When the bismuth scandium tungsten oxide BiSc2WO8 in Cmmm is calculated with DFT (r2SCAN), the average Bader volume of Bi is 15.1 Å3, the average Bader volume of Sc is 8.5 Å3, the average Bader volume of W is 8.7 Å3 and the average Bader volume of O is 13.7 Å3.